Relaxed structures from a DFT study of the Ti adatom on Si-terminated C54 TiSi2(011)

They can include metastable forms and reference structures, such as a clean host or a free molecule. Learned potentials proposed many of the starting structures, and made any amorphous part.

A slab (Si56Ti25), relaxed in r2SCAN with the first 32 atoms held:
81
Lattice="9.5573 -5.9228 0 9.5573 5.9228 0 0 0 24" pbc="T T F"
Si 9.557 -5.202 6.5
Si 5.973 -2.241 6.5
Si 10.752 -2.241 6.5
Si 4.779 0.72 6.5
Si 9.557 0.72 6.5
Si 14.336 0.72 6.5
Si 5.973 3.682 6.5
Si 10.752 3.682 6.5
Ti 8.363 -3.169 7.462
Ti 13.141 -3.169 7.462
Ti 2.389 -0.208 7.462
Ti 7.168 -0.208 7.462
Ti 11.947 -0.208 7.462
Ti 16.725 -0.208 7.462
Ti 8.363 2.753 7.462
Ti 13.141 2.753 7.462
Si 10.752 -4.098 8.424
Si 4.779 -1.137 8.424
Si 9.557 -1.137 8.424
Si 14.336 -1.137 8.424
Si 5.973 1.825 8.424
Si 10.752 1.825 8.424
Si 15.531 1.825 8.424
Si 9.557 4.786 8.424
Si 8.363 -5.098 9.46
Si 7.168 -2.137 9.46
Si 11.947 -2.137 9.46
Si 3.584 0.824 9.46
Si 8.363 0.825 9.46
Si 13.141 0.824 9.46
Si 7.168 3.786 9.46
Si 11.947 3.786 9.46
Ti 9.562 -3.062 10.428
Ti 1.183 -0.11 10.41
Ti 5.972 -0.09 10.436
Ti 10.758 -0.096 10.431
Ti 15.539 -0.103 10.428
Ti 14.335 2.845 10.432
Ti 4.78 2.823 10.486
Ti 9.561 2.843 10.451
Si 7.177 -4.012 11.429
Si 11.961 -4.044 11.393
Si 3.563 -0.99 11.357
Si 8.387 -1.017 11.386
Si 13.152 -1.031 11.419
Si 7.175 1.897 11.421
Si 11.953 1.908 11.393
Si 8.327 4.845 11.392
Si 6.049 -2.005 12.285
Si 9.46 -5.056 12.365
Si 10.775 -1.902 12.421
Si 14.377 0.956 12.43
Si 10.761 3.895 12.443
Si 15.513 -2.069 12.527
Si 9.616 0.932 12.498
Si 4.787 0.801 12.55
Ti 13.235 3.088 13.226
Ti 13.123 -2.985 13.358
Ti 8.372 -2.919 13.408
Ti 7.237 -0.037 13.439
Ti 16.726 -0.024 13.419
Ti 8.374 3 13.355
Ti 2.374 -0.045 13.49
Ti 12.01 0.068 13.466
Si 10.723 -3.763 13.846
Si 14.281 -0.907 14.337
Si 6.172 2.151 14.311
Si 10.943 2.18 14.28
Si 9.51 5.027 14.441
Si 9.632 -0.884 14.463
Si 15.386 1.735 14.611
Si 5.883 -1.858 14.655
Ti 4.623 0.307 15.175
Si 8.442 -4.792 15.287
Si 8.333 1.247 15.295
Si 13.138 1.571 15.444
Si 12.14 -4.083 15.628
Si 3.481 -1.888 15.561
Si 14.173 -2.838 15.856
Si 9.831 -2.989 15.986
Si 9.592 3.088 15.954

A slab (Si56Ti25), relaxed in r2SCAN with the first 32 atoms held:
81
Lattice="9.5573 -5.9228 0 9.5573 5.9228 0 0 0 24" pbc="T T F"
Si 9.557 -5.202 6.5
Si 5.973 -2.241 6.5
Si 10.752 -2.241 6.5
Si 4.779 0.72 6.5
Si 9.557 0.72 6.5
Si 14.336 0.72 6.5
Si 5.973 3.682 6.5
Si 10.752 3.682 6.5
Ti 8.363 -3.169 7.462
Ti 13.141 -3.169 7.462
Ti 2.389 -0.208 7.462
Ti 7.168 -0.208 7.462
Ti 11.947 -0.208 7.462
Ti 16.725 -0.208 7.462
Ti 8.363 2.753 7.462
Ti 13.141 2.753 7.462
Si 10.752 -4.098 8.424
Si 4.779 -1.137 8.424
Si 9.557 -1.137 8.424
Si 14.336 -1.137 8.424
Si 5.973 1.825 8.424
Si 10.752 1.825 8.424
Si 15.531 1.825 8.424
Si 9.557 4.786 8.424
Si 8.363 -5.098 9.46
Si 7.168 -2.137 9.46
Si 11.947 -2.137 9.46
Si 3.584 0.824 9.46
Si 8.363 0.825 9.46
Si 13.141 0.824 9.46
Si 7.168 3.786 9.46
Si 11.947 3.786 9.46
Ti 9.552 -3.067 10.431
Ti 1.192 -0.102 10.439
Ti 5.965 -0.112 10.44
Ti 10.742 -0.11 10.436
Ti 15.535 -0.103 10.426
Ti 4.787 2.837 10.443
Ti 9.554 2.863 10.431
Ti 14.34 2.849 10.451
Si 7.181 -4.015 11.399
Si 11.95 -4.015 11.387
Si 3.584 -1.057 11.416
Si 13.161 -1.057 11.36
Si 8.334 -1.033 11.403
Si 7.166 1.906 11.398
Si 11.939 1.933 11.361
Si 8.365 4.901 11.386
Si 10.753 -2.045 12.448
Si 9.527 0.936 12.45
Si 14.373 0.916 12.437
Si 9.572 -4.988 12.463
Si 5.967 -2.067 12.522
Si 15.523 -2.052 12.508
Si 4.797 0.906 12.493
Si 10.749 3.868 12.483
Ti 13.158 -2.922 13.323
Ti 11.914 0.032 13.276
Ti 8.351 3.023 13.335
Ti 8.39 -2.924 13.35
Ti 2.369 -0.022 13.387
Ti 16.744 -0.018 13.407
Ti 13.12 2.904 13.391
Ti 7.155 -0.027 13.467
Si 10.789 2.131 14.226
Si 10.942 -3.794 14.287
Si 9.552 -0.859 14.33
Si 14.26 -0.768 14.326
Si 15.671 2.078 14.319
Si 6.056 2.18 14.294
Si 4.675 -0.954 14.404
Si 9.512 5.058 14.392
Si 8.292 -4.664 15.327
Si 3.505 1.146 15.251
Si 8.169 1.32 15.321
Ti 12.055 -1.511 15.512
Si 12.744 1.12 15.481
Si 9.57 -2.776 15.906
Si 14.214 2.969 15.9
Si 9.517 3.105 15.928
Si 14.21 -2.898 15.979

A slab (Si56Ti25), relaxed in r2SCAN with the first 32 atoms held:
81
Lattice="9.5573 -5.9228 0 9.5573 5.9228 0 0 0 24" pbc="T T F"
Si 9.557 -5.202 6.5
Si 5.973 -2.241 6.5
Si 10.752 -2.241 6.5
Si 4.779 0.72 6.5
Si 9.557 0.72 6.5
Si 14.336 0.72 6.5
Si 5.973 3.682 6.5
Si 10.752 3.682 6.5
Ti 8.363 -3.169 7.462
Ti 13.141 -3.169 7.462
Ti 2.389 -0.208 7.462
Ti 7.168 -0.208 7.462
Ti 11.947 -0.208 7.462
Ti 16.725 -0.208 7.462
Ti 8.363 2.753 7.462
Ti 13.141 2.753 7.462
Si 10.752 -4.098 8.424
Si 4.779 -1.137 8.424
Si 9.557 -1.137 8.424
Si 14.336 -1.137 8.424
Si 5.973 1.825 8.424
Si 10.752 1.825 8.424
Si 15.531 1.825 8.424
Si 9.557 4.786 8.424
Si 8.363 -5.098 9.46
Si 7.168 -2.137 9.46
Si 11.947 -2.137 9.46
Si 3.584 0.824 9.46
Si 8.363 0.825 9.46
Si 13.141 0.824 9.46
Si 7.168 3.786 9.46
Si 11.947 3.786 9.46
Ti 9.565 -3.066 10.442
Ti 5.973 -0.105 10.397
Ti 10.759 -0.115 10.423
Ti 15.535 -0.11 10.438
Ti 4.781 2.853 10.435
Ti 9.551 2.875 10.438
Ti 1.178 -0.109 10.464
Ti 14.336 2.846 10.459
Si 7.173 -3.998 11.416
Si 11.951 -4.011 11.384
Si 13.129 -1.064 11.41
Si 3.567 -1.05 11.389
Si 8.37 -1.039 11.361
Si 7.176 1.891 11.39
Si 11.935 1.907 11.39
Si 8.335 4.905 11.442
Si 14.294 0.924 12.34
Si 5.953 -2.033 12.422
Si 15.566 -2.044 12.445
Si 4.767 0.871 12.42
Si 9.554 0.917 12.381
Si 9.531 -4.974 12.5
Si 10.792 -2.017 12.509
Si 10.739 3.863 12.507
Ti 13.15 -3.013 13.365
Ti 8.366 -2.841 13.375
Ti 7.223 -0.061 13.389
Ti 2.342 -0.007 13.381
Ti 12.018 0.001 13.414
Ti 8.36 2.944 13.376
Ti 13.135 2.961 13.368
Ti 16.659 0.056 13.48
Si 6.06 1.975 14.171
Si 10.808 2.063 14.208
Si 10.804 -3.719 14.263
Si 6.157 -3.521 14.441
Si 4.74 -0.91 14.395
Si 9.61 -0.607 14.421
Si 9.464 5.027 14.392
Si 14.532 -1.275 14.481
Si 14.032 0.931 14.788
Si 8.425 -4.743 15.306
Si 3.514 1.018 15.297
Si 7.263 -1.712 15.519
Si 8.14 1.261 15.51
Si 9.586 3.085 15.886
Si 9.502 -2.778 16.03
Si 4.854 2.773 16.023
Ti 5.945 0.324 16.235

A slab (Si56Ti25), relaxed in r2SCAN with the first 32 atoms held:
81
Lattice="9.5573 -5.9228 0 9.5573 5.9228 0 0 0 24" pbc="T T F"
Si 9.557 -5.202 6.5
Si 5.973 -2.241 6.5
Si 10.752 -2.241 6.5
Si 4.779 0.72 6.5
Si 9.557 0.72 6.5
Si 14.336 0.72 6.5
Si 5.973 3.682 6.5
Si 10.752 3.682 6.5
Ti 8.363 -3.169 7.462
Ti 13.141 -3.169 7.462
Ti 2.389 -0.208 7.462
Ti 7.168 -0.208 7.462
Ti 11.947 -0.208 7.462
Ti 16.725 -0.208 7.462
Ti 8.363 2.753 7.462
Ti 13.141 2.753 7.462
Si 10.752 -4.098 8.424
Si 4.779 -1.137 8.424
Si 9.557 -1.137 8.424
Si 14.336 -1.137 8.424
Si 5.973 1.825 8.424
Si 10.752 1.825 8.424
Si 15.531 1.825 8.424
Si 9.557 4.786 8.424
Si 8.363 -5.098 9.46
Si 7.168 -2.137 9.46
Si 11.947 -2.137 9.46
Si 3.584 0.824 9.46
Si 8.363 0.825 9.46
Si 13.141 0.824 9.46
Si 7.168 3.786 9.46
Si 11.947 3.786 9.46
Ti 9.566 -3.086 10.443
Ti 1.187 -0.112 10.44
Ti 5.963 -0.11 10.436
Ti 10.756 -0.103 10.425
Ti 15.528 -0.102 10.439
Ti 4.776 2.863 10.431
Ti 14.331 2.856 10.432
Ti 9.562 2.849 10.451
Si 7.171 -4.015 11.387
Si 11.945 -4.016 11.398
Si 8.383 -1.057 11.36
Si 3.556 -1.033 11.403
Si 13.143 -1.021 11.386
Si 7.16 1.933 11.36
Si 11.959 1.908 11.399
Si 8.363 4.866 11.416
Si 5.975 -2.045 12.448
Si 4.748 0.937 12.45
Si 9.594 0.916 12.437
Si 9.576 -5.017 12.492
Si 10.744 -2.052 12.508
Si 15.528 -2.054 12.483
Si 14.352 0.935 12.463
Si 10.745 3.855 12.522
Ti 8.379 -2.922 13.323
Ti 13.13 -2.899 13.334
Ti 7.135 0.033 13.276
Ti 13.169 2.999 13.35
Ti 11.966 -0.018 13.407
Ti 16.706 -0.022 13.387
Ti 8.341 2.905 13.391
Ti 2.376 -0.027 13.466
Si 6.01 2.131 14.226
Si 6.164 -3.794 14.287
Si 10.834 -3.743 14.294
Si 4.773 -0.858 14.33
Si 9.481 -0.768 14.325
Si 10.893 2.079 14.319
Si 14.291 -0.865 14.391
Si 9.455 4.969 14.403
Si 8.285 -4.775 15.25
Si 3.39 1.321 15.32
Si 13.072 1.26 15.326
Ti 7.275 -1.513 15.51
Si 7.966 1.121 15.481
Si 4.792 -2.775 15.906
Si 14.296 -2.818 15.928
Si 9.435 2.969 15.9
Si 9.432 -2.896 15.98

A slab (Si56Ti25), relaxed in r2SCAN with the first 32 atoms held:
81
Lattice="9.5573 -5.9228 0 9.5573 5.9228 0 0 0 24" pbc="T T F"
Si 9.557 -5.202 6.5
Si 5.973 -2.241 6.5
Si 10.752 -2.241 6.5
Si 4.779 0.72 6.5
Si 9.557 0.72 6.5
Si 14.336 0.72 6.5
Si 5.973 3.682 6.5
Si 10.752 3.682 6.5
Ti 8.363 -3.169 7.462
Ti 13.141 -3.169 7.462
Ti 2.389 -0.208 7.462
Ti 7.168 -0.208 7.462
Ti 11.947 -0.208 7.462
Ti 16.725 -0.208 7.462
Ti 8.363 2.753 7.462
Ti 13.141 2.753 7.462
Si 10.752 -4.098 8.424
Si 4.779 -1.137 8.424
Si 9.557 -1.137 8.424
Si 14.336 -1.137 8.424
Si 5.973 1.825 8.424
Si 10.752 1.825 8.424
Si 15.531 1.825 8.424
Si 9.557 4.786 8.424
Si 8.363 -5.098 9.46
Si 7.168 -2.137 9.46
Si 11.947 -2.137 9.46
Si 3.584 0.824 9.46
Si 8.363 0.825 9.46
Si 13.141 0.824 9.46
Si 7.168 3.786 9.46
Si 11.947 3.786 9.46
Ti 9.545 -3.057 10.417
Ti 1.184 -0.12 10.413
Ti 5.987 -0.107 10.415
Ti 10.752 -0.101 10.441
Ti 14.342 2.842 10.429
Ti 15.519 -0.107 10.453
Ti 9.566 2.848 10.452
Ti 4.784 2.852 10.467
Si 7.16 -4.016 11.413
Si 11.914 -4.008 11.355
Si 3.579 -1.081 11.401
Si 8.351 -1.015 11.399
Si 13.153 -1.032 11.401
Si 7.173 1.913 11.421
Si 11.983 1.922 11.423
Si 8.322 4.852 11.421
Si 4.695 0.892 12.254
Si 9.489 -5.022 12.37
Si 6.05 -2.03 12.39
Si 10.757 -2.004 12.425
Si 9.585 0.905 12.484
Si 14.362 0.932 12.539
Si 10.761 3.882 12.46
Si 15.531 -2.115 12.566
Ti 8.401 -2.914 13.338
Ti 2.339 -0.004 13.345
Ti 13.104 -3.018 13.359
Ti 11.947 -0.022 13.393
Ti 8.409 2.964 13.362
Ti 13.2 3.089 13.422
Ti 7.174 0.047 13.462
Ti 16.693 -0.006 13.461
Si 10.744 -3.822 14.011
Si 10.899 2.111 14.247
Si 6.073 -3.621 14.287
Si 9.501 5.097 14.345
Si 14.232 -0.932 14.411
Si 9.536 -0.906 14.452
Si 4.715 0.702 14.62
Si 6.468 2.373 14.774
Si 12.934 1.155 15.317
Si 8.101 -4.597 15.36
Si 8.495 1.192 15.379
Si 3.358 -1.093 15.478
Si 9.709 -2.982 15.919
Si 14.036 -2.976 15.866
Ti 2.532 1.292 15.907
Si 9.666 3.129 15.945
Si 14.222 2.923 16.097

A slab (Si56Ti25), relaxed in r2SCAN with the first 32 atoms held:
81
Lattice="9.5573 -5.9228 0 9.5573 5.9228 0 0 0 24" pbc="T T F"
Si 9.557 -5.202 6.5
Si 5.973 -2.241 6.5
Si 10.752 -2.241 6.5
Si 4.779 0.72 6.5
Si 9.557 0.72 6.5
Si 14.336 0.72 6.5
Si 5.973 3.682 6.5
Si 10.752 3.682 6.5
Ti 8.363 -3.169 7.462
Ti 13.141 -3.169 7.462
Ti 2.389 -0.208 7.462
Ti 7.168 -0.208 7.462
Ti 11.947 -0.208 7.462
Ti 16.725 -0.208 7.462
Ti 8.363 2.753 7.462
Ti 13.141 2.753 7.462
Si 10.752 -4.098 8.424
Si 4.779 -1.137 8.424
Si 9.557 -1.137 8.424
Si 14.336 -1.137 8.424
Si 5.973 1.825 8.424
Si 10.752 1.825 8.424
Si 15.531 1.825 8.424
Si 9.557 4.786 8.424
Si 8.363 -5.098 9.46
Si 7.168 -2.137 9.46
Si 11.947 -2.137 9.46
Si 3.584 0.824 9.46
Si 8.363 0.825 9.46
Si 13.141 0.824 9.46
Si 7.168 3.786 9.46
Si 11.947 3.786 9.46
Ti 9.553 -3.061 10.427
Ti 1.199 -0.102 10.443
Ti 5.958 -0.104 10.434
Ti 10.755 -0.09 10.411
Ti 15.542 -0.114 10.418
Ti 4.78 2.844 10.438
Ti 14.329 2.867 10.412
Ti 9.573 2.831 10.483
Si 13.152 -1.053 11.345
Si 7.164 -4.013 11.361
Si 11.918 -3.981 11.422
Si 8.367 -1.054 11.442
Si 3.575 -1.026 11.436
Si 7.17 1.888 11.411
Si 11.958 1.926 11.396
Si 8.381 4.885 11.379
Si 5.943 -2.061 12.424
Si 14.344 0.913 12.388
Si 9.588 -5.011 12.465
Si 15.543 -2.085 12.5
Si 10.692 -1.947 12.462
Si 9.582 0.862 12.486
Si 4.788 0.952 12.494
Si 10.809 3.86 12.504
Ti 8.366 -2.975 13.313
Ti 13.123 -2.871 13.344
Ti 12.044 0.019 13.313
Ti 8.374 3.003 13.332
Ti 16.717 -0.034 13.369
Ti 13.157 2.922 13.405
Ti 2.376 0.048 13.475
Ti 7.127 -0.031 13.456
Si 15.636 2.06 14.221
Si 10.733 -3.578 14.292
Si 4.72 -0.897 14.296
Si 6.068 2.091 14.327
Si 14.308 -0.858 14.42
Si 9.527 5.038 14.377
Ti 9.606 -0.821 14.653
Si 10.775 1.69 14.655
Si 8.274 -4.853 15.236
Si 7.164 -1.904 15.267
Si 13.165 1.119 15.364
Si 8.275 1.346 15.359
Si 3.232 1.451 15.37
Si 14.288 -2.788 15.925
Si 9.539 3.197 15.925
Si 4.788 -2.813 15.991
Si 9.19 -2.969 16.146

A slab (Si56Ti25), relaxed in r2SCAN with the first 32 atoms held:
81
Lattice="9.5573 -5.9228 0 9.5573 5.9228 0 0 0 24" pbc="T T F"
Si 9.557 -5.202 6.5
Si 5.973 -2.241 6.5
Si 10.752 -2.241 6.5
Si 4.779 0.72 6.5
Si 9.557 0.72 6.5
Si 14.336 0.72 6.5
Si 5.973 3.682 6.5
Si 10.752 3.682 6.5
Ti 8.363 -3.169 7.462
Ti 13.141 -3.169 7.462
Ti 2.389 -0.208 7.462
Ti 7.168 -0.208 7.462
Ti 11.947 -0.208 7.462
Ti 16.725 -0.208 7.462
Ti 8.363 2.753 7.462
Ti 13.141 2.753 7.462
Si 10.752 -4.098 8.424
Si 4.779 -1.137 8.424
Si 9.557 -1.137 8.424
Si 14.336 -1.137 8.424
Si 5.973 1.825 8.424
Si 10.752 1.825 8.424
Si 15.531 1.825 8.424
Si 9.557 4.786 8.424
Si 8.363 -5.098 9.46
Si 7.168 -2.137 9.46
Si 11.947 -2.137 9.46
Si 3.584 0.824 9.46
Si 8.363 0.825 9.46
Si 13.141 0.824 9.46
Si 7.168 3.786 9.46
Si 11.947 3.786 9.46
Ti 9.557 -3.065 10.422
Ti 1.201 -0.117 10.427
Ti 10.743 -0.094 10.427
Ti 15.533 -0.095 10.407
Ti 4.767 2.844 10.449
Ti 14.346 2.864 10.444
Ti 5.959 -0.107 10.467
Ti 9.57 2.845 10.461
Si 7.19 -4.028 11.377
Si 11.961 -4.015 11.385
Si 3.569 -1.041 11.436
Si 8.343 -1.031 11.403
Si 13.141 -1.016 11.376
Si 7.146 1.919 11.421
Si 11.95 1.914 11.377
Si 8.344 4.844 11.378
Si 9.488 -5.088 12.373
Si 15.495 -1.958 12.377
Si 10.734 -1.924 12.403
Si 14.392 0.944 12.431
Si 6.031 -2.075 12.467
Si 4.752 0.904 12.53
Si 9.566 0.915 12.482
Si 10.781 3.895 12.529
Ti 8.42 -2.958 13.326
Ti 13.146 2.929 13.321
Ti 13.132 -2.909 13.378
Ti 16.744 -0.051 13.406
Ti 11.959 0.006 13.385
Ti 8.376 2.987 13.359
Ti 2.447 0.001 13.52
Ti 7.182 -0.005 13.457
Si 10.741 -3.777 13.853
Si 6.088 2.412 14.117
Si 4.781 -1.078 14.279
Si 10.849 2.112 14.282
Si 9.532 -0.878 14.371
Si 14.271 -0.76 14.388
Si 15.745 2.08 14.353
Si 9.517 5.054 14.463
Si 8.33 -4.718 15.311
Si 12.921 1.253 15.335
Si 7.732 1.478 15.508
Ti 4.879 0.93 15.599
Si 12.093 -4.043 15.669
Si 4.745 -2.919 15.949
Si 9.758 -2.927 15.906
Si 14.088 -2.571 15.874
Si 9.457 3.075 15.895

A slab (Si56Ti25), relaxed in r2SCAN with the first 32 atoms held:
81
Lattice="9.5573 -5.9228 0 9.5573 5.9228 0 0 0 24" pbc="T T F"
Si 9.557 -5.202 6.5
Si 5.973 -2.241 6.5
Si 10.752 -2.241 6.5
Si 4.779 0.72 6.5
Si 9.557 0.72 6.5
Si 14.336 0.72 6.5
Si 5.973 3.682 6.5
Si 10.752 3.682 6.5
Ti 8.363 -3.169 7.462
Ti 13.141 -3.169 7.462
Ti 2.389 -0.208 7.462
Ti 7.168 -0.208 7.462
Ti 11.947 -0.208 7.462
Ti 16.725 -0.208 7.462
Ti 8.363 2.753 7.462
Ti 13.141 2.753 7.462
Si 10.752 -4.098 8.424
Si 4.779 -1.137 8.424
Si 9.557 -1.137 8.424
Si 14.336 -1.137 8.424
Si 5.973 1.825 8.424
Si 10.752 1.825 8.424
Si 15.531 1.825 8.424
Si 9.557 4.786 8.424
Si 8.363 -5.098 9.46
Si 7.168 -2.137 9.46
Si 11.947 -2.137 9.46
Si 3.584 0.824 9.46
Si 8.363 0.825 9.46
Si 13.141 0.824 9.46
Si 7.168 3.786 9.46
Si 11.947 3.786 9.46
Ti 9.554 -3.055 10.445
Ti 1.197 -0.097 10.419
Ti 10.745 -0.124 10.444
Ti 15.54 -0.106 10.408
Ti 9.553 2.852 10.421
Ti 14.341 2.854 10.418
Ti 5.959 -0.096 10.469
Ti 4.79 2.835 10.481
Si 11.938 1.898 11.347
Si 7.187 -4.027 11.389
Si 11.952 -4.017 11.396
Si 3.59 -1.055 11.397
Si 8.344 -1.028 11.426
Si 13.144 -1.03 11.365
Si 7.186 1.907 11.421
Si 8.381 4.909 11.385
Si 14.375 0.913 12.396
Si 10.762 3.874 12.395
Si 9.607 -4.954 12.46
Si 5.998 -2.072 12.453
Si 10.744 -2.104 12.547
Si 15.57 -2.027 12.45
Si 4.751 0.934 12.542
Si 9.551 0.915 12.466
Ti 13.147 -2.869 13.339
Ti 13.157 2.917 13.276
Ti 8.428 3.019 13.343
Ti 8.354 -2.934 13.355
Ti 2.401 -0.075 13.406
Ti 11.93 -0.019 13.37
Ti 16.755 -0.025 13.422
Ti 7.14 0.016 13.473
Si 10.895 2.134 14.225
Si 4.795 -1.079 14.258
Si 15.584 2.106 14.258
Si 10.95 -3.92 14.387
Si 9.496 -0.895 14.396
Si 14.314 -0.771 14.352
Si 6.263 2.303 14.419
Si 9.567 5.098 14.35
Ti 4.19 1.101 15.178
Si 8.226 -4.646 15.31
Si 13.01 1.128 15.273
Si 8.41 1.256 15.289
Si 12.158 4.178 15.377
Si 14.201 -2.526 15.843
Si 9.544 -2.849 15.916
Si 9.62 3.168 15.955
Si 14.171 2.978 16.052

A slab (Si56Ti25), relaxed in r2SCAN with the first 32 atoms held:
81
Lattice="9.5573 -5.9228 0 9.5573 5.9228 0 0 0 24" pbc="T T F"
Si 9.557 -5.202 6.5
Si 5.973 -2.241 6.5
Si 10.752 -2.241 6.5
Si 4.779 0.72 6.5
Si 9.557 0.72 6.5
Si 14.336 0.72 6.5
Si 5.973 3.682 6.5
Si 10.752 3.682 6.5
Ti 8.363 -3.169 7.462
Ti 13.141 -3.169 7.462
Ti 2.389 -0.208 7.462
Ti 7.168 -0.208 7.462
Ti 11.947 -0.208 7.462
Ti 16.725 -0.208 7.462
Ti 8.363 2.753 7.462
Ti 13.141 2.753 7.462
Si 10.752 -4.098 8.424
Si 4.779 -1.137 8.424
Si 9.557 -1.137 8.424
Si 14.336 -1.137 8.424
Si 5.973 1.825 8.424
Si 10.752 1.825 8.424
Si 15.531 1.825 8.424
Si 9.557 4.786 8.424
Si 8.363 -5.098 9.46
Si 7.168 -2.137 9.46
Si 11.947 -2.137 9.46
Si 3.584 0.824 9.46
Si 8.363 0.825 9.46
Si 13.141 0.824 9.46
Si 7.168 3.786 9.46
Si 11.947 3.786 9.46
Ti 9.55 -3.058 10.436
Ti 1.198 -0.109 10.42
Ti 10.739 -0.112 10.437
Ti 15.538 -0.102 10.419
Ti 9.557 2.849 10.439
Ti 14.343 2.855 10.426
Ti 5.957 -0.1 10.466
Ti 4.785 2.842 10.472
Si 7.193 -4.018 11.38
Si 11.938 -4.006 11.38
Si 3.6 -1.051 11.389
Si 8.334 -1.036 11.425
Si 13.147 -1.018 11.366
Si 7.178 1.913 11.409
Si 11.946 1.89 11.36
Si 8.377 4.895 11.38
Si 9.598 -4.99 12.449
Si 14.378 0.925 12.426
Si 5.982 -2.071 12.496
Si 10.733 -2.043 12.471
Si 15.546 -2.029 12.489
Si 4.755 0.936 12.548
Si 9.556 0.918 12.487
Si 10.775 3.841 12.452
Ti 13.132 -2.864 13.318
Ti 13.136 2.93 13.291
Ti 8.377 -2.961 13.354
Ti 2.384 -0.051 13.351
Ti 11.936 -0.028 13.382
Ti 16.774 -0.017 13.407
Ti 8.369 3.004 13.356
Ti 7.112 0.002 13.462
Si 10.942 -3.828 14.255
Si 4.696 -1.07 14.316
Si 15.644 2.045 14.29
Si 10.861 2.082 14.282
Si 9.468 -0.869 14.36
Si 14.335 -0.777 14.373
Si 6.115 2.239 14.361
Si 9.539 5.033 14.406
Ti 3.907 1.094 15.283
Si 8.252 1.235 15.303
Si 12.982 1.222 15.275
Si 8.314 -4.743 15.365
Si 4.742 -2.93 15.939
Si 9.564 -2.859 15.905
Si 14.179 -2.553 15.853
Si 1.467 0.242 15.873
Si 9.548 3.029 15.964

A slab (Si56Ti25), relaxed in r2SCAN with the first 32 atoms held:
81
Lattice="9.5573 -5.9228 0 9.5573 5.9228 0 0 0 24" pbc="T T F"
Si 9.557 -5.202 6.5
Si 5.973 -2.241 6.5
Si 10.752 -2.241 6.5
Si 4.779 0.72 6.5
Si 9.557 0.72 6.5
Si 14.336 0.72 6.5
Si 5.973 3.682 6.5
Si 10.752 3.682 6.5
Ti 8.363 -3.169 7.462
Ti 13.141 -3.169 7.462
Ti 2.389 -0.208 7.462
Ti 7.168 -0.208 7.462
Ti 11.947 -0.208 7.462
Ti 16.725 -0.208 7.462
Ti 8.363 2.753 7.462
Ti 13.141 2.753 7.462
Si 10.752 -4.098 8.424
Si 4.779 -1.137 8.424
Si 9.557 -1.137 8.424
Si 14.336 -1.137 8.424
Si 5.973 1.825 8.424
Si 10.752 1.825 8.424
Si 15.531 1.825 8.424
Si 9.557 4.786 8.424
Si 8.363 -5.098 9.46
Si 7.168 -2.137 9.46
Si 11.947 -2.137 9.46
Si 3.584 0.824 9.46
Si 8.363 0.825 9.46
Si 13.141 0.824 9.46
Si 7.168 3.786 9.46
Si 11.947 3.786 9.46
Ti 9.538 -3.05 10.422
Ti 1.196 -0.115 10.408
Ti 5.978 -0.104 10.444
Ti 10.741 -0.107 10.432
Ti 15.536 -0.117 10.43
Ti 9.571 2.85 10.449
Ti 14.351 2.851 10.45
Ti 4.78 2.855 10.466
Si 7.186 -4.032 11.396
Si 11.911 -4.011 11.375
Si 3.574 -1.059 11.412
Si 8.317 -1.01 11.433
Si 13.15 -1.022 11.371
Si 7.178 1.925 11.434
Si 11.957 1.896 11.375
Si 8.351 4.853 11.389
Si 4.69 0.958 12.29
Si 9.518 -5.053 12.384
Si 10.725 -1.962 12.408
Si 15.529 -2.098 12.537
Si 6.026 -2.044 12.492
Si 9.568 0.927 12.462
Si 14.398 0.887 12.463
Si 10.811 3.905 12.48
Ti 13.079 -2.905 13.34
Ti 13.188 2.919 13.307
Ti 8.393 -2.93 13.351
Ti 16.775 -0.085 13.442
Ti 2.442 0.021 13.432
Ti 11.951 -0.012 13.373
Ti 8.439 3.007 13.366
Ti 7.097 0.099 13.508
Si 10.761 -3.774 13.962
Si 10.89 2.133 14.209
Si 15.697 2.053 14.28
Si 4.83 -1.207 14.437
Si 9.479 -0.843 14.416
Si 14.263 -0.839 14.378
Si 9.632 5.101 14.434
Si 4.605 1.042 14.719
Si 6.52 2.471 14.844
Si 8.241 -4.684 15.34
Si 12.865 1.25 15.333
Si 8.451 1.209 15.444
Ti 12.045 -4.205 15.945
Si 9.694 -2.919 15.86
Si 14.078 -2.712 15.899
Si 14.36 2.9 16.005
Si 9.72 3.105 15.965
